Calculated properties

crystal, symmetry, case, theory, remark, result
gas-phase ion-pair formation e⁻ + Sb(SiMe3)Cl2 → SbCl2⁻ + SiMe3⁺ + e⁻, -, -, CCSD(T)//ωB97X-D3(BJ), not checked against measurements; a ground state's spin is unsure, thermodynamic threshold energy at 0 K 6.91 eV
InAlP₂, P4̄m2, calcium on the indium site (Ca_In), r2SCAN, -, unpaired electron number in the q = 0 state 1; unpaired electron number in the q = -1 state 0.0
Al(C₂H₅)₃* → Al(C₂H₅)₂* + C₂H₅* on hfac-precovered (1.1 nm⁻²) Al-terminated θ-CuAl₂(001), -, "1.83 nm² cell, hfac: hexafluoroacetylacetonate", harmonic transition-state theory on optB88-vdW//rev-vdW-DF2, "the same calculation in rev-vdW-DF2 missed its lab check on clean surfaces' barriers; the surface itself rearranges; may be too fast, as any rise to the separated fragments isn't counted", "lg(k_fwd/s⁻¹) at 200 °C 9.4; lg(k_fwd/s⁻¹) at 300 °C 9.9; lg(k_fwd/s⁻¹) at 400 °C 10.2; base-10 logarithm of the reaction probability per incident gas molecule at 300 °C, if not blocked by the layer 0.0"
amorphous phase of In-Ga-Zn-O with 4:1:1 cation stoichiometry, -, "O atom (neighbours Zn at 1.99 Å (which has 4 O), In at 2.14 Å (5 O), In at 2.23 Å (6 O), In at 2.34 Å (6 O)), quenched sample no. 6, free of defects, convolved with a 1 eV broadening function, energies calibrated on the observed peak of ZnO", r2SCAN with a full core hole, not checked against measurements; a learned potential made the glass, maximum cross-section σ_max of the 1st of 3 O K-edge absorption peaks 0.89 Mb; σ_abs at O K-edge peak 2 of 3 0.96 Mb; absolute height of the 3rd of 3 oxygen K-edge absorption peaks 0.65 Mb
rutile TiO₂, P4₂/mnm, "ruthenium on the titanium site (Ru_Ti), M_tot = 2 μ_B at q = 0, M_tot = 1 μ_B at q = -1", HISS, depends on the cell's size; such values missed their lab check, "vertical transition energy for radiative electron capture, initial charge state 0 0.78 eV; E_abs for electron photoemission to the conduction band from q = -1 (vertical) 2.41 eV"
β-Ga₂O₃, -, "calcium on the gallium site adjacent to iron on the gallium site (Ca_Ga–Fe_Ga), charge +1, spin 3/2, on the Ga site with 6 O at a mean 2.00 Å and the Ga site with 6 O at a mean 2.00 Å, about C1 symmetry, nucleus: O with 1 Fe at 1.74 Å, 1 Ga at 1.92 Å and 1 Ca at 2.28 Å, 1.74 Å from the atom with the most spin", r2SCAN on HSE06 geometries, the ground state is unsure, ¹⁷O quadrupole coupling constant -6.14 MHz; spin density integrated over the atom's Voronoi cell 0.259 electrons
non-crystalline In-Zn oxide of metal composition In:Zn = 1:1, -, "Zn atom (bonded to 4 O; 3.32 Å from the defect) at interstitial H (charge -1; as H on metal; nearest metals Zn at 1.7 Å, In at 1.9 Å, Zn at 2.9 Å, Zn at 3.3 Å and Zn at 3.4 Å)", r2SCAN, such values missed their lab check; a learned potential made the glass; usually not the lowest form at this charge; includes a lasting rearrangement of the glass, C_Q(⁶⁷Zn) -17.6 MHz; EFG asymmetry parameter η 0.80
Nb_3 on unpassivated Si(100) p(2×2) (buckled-dimer reconstruction), -, minimum-energy surface-parallel geometry, r2SCAN+rVV10, may include a change of the surface itself; an atom lies within the surface; the flat form isn't level, "shortest Nb-Nb distance in the cluster 2.65 Å; nearest-neighbour distance to surface Si 2.54 Å; net spin magnetization of the cluster by Hirshfeld partitioning 0.7 Bohr magnetons; E_adh (vs. isolated cluster at its as-adsorbed geometry, positive if bound) 12.67 eV"
4H-SiC, -, "aluminum on the silicon site adjacent to aluminum on the silicon site (Al_Si–Al_Si), 4H polytype, charge 0, spin 1, on the quasi-cubic site of Si and the quasi-cubic site of Si, about Cs symmetry, nucleus: Al with 4 C at 1.96 to 2.00 Å, part of the defect, 1.99 Å from the atom with the most spin, mean of 2 alike", HSE06, the ground state is unsure; probably depends on the cell's size; the isotropic part lacks core polarization, ²⁷Al isotropic hyperfine coupling constant -22.2 MHz; axial part b of the aluminum-27 hyperfine interaction (A∥ = A_iso + 2b) 3.44 MHz
orthorhombic PbZrO₃, -, manganese on the zirconium site (Mn_Zr), HSE06, -, nearest-neighbor Mn-O distance (charge state -2) 2.08 Å; off-centre displacement of the Mn atom at charge -2 0.12 Å
the gas-phase ion-pair formation e⁻ + Si(OH)(OMe)3 → Si(OH)(OMe)2⁺ + OCH3⁻ + e⁻, -, -, CCSD(T)//ωB97X-D3(BJ), not checked against measurements, thermodynamic threshold energy at 0 K 10.11 eV
bare (0001)-oriented cobalt surface, -, "surface Co atom (bonded to 9 Co, and to C of the adsorbate; 0.1 Å above the adsorbate-free surface's top heavy atom; one of 3 alike) beside the adsorbed product of the step InMe3 → InMe2* + Me*, at a coverage of 1.19/nm²", RPBE ΔSCF on r2SCAN+rVV10 geometries, "its lab check passed, but had no case like this; the product may have lower forms; about the mean of a spin-split line", ΔE_B(Co 2p3/2) relative to the substrate line -0.13 eV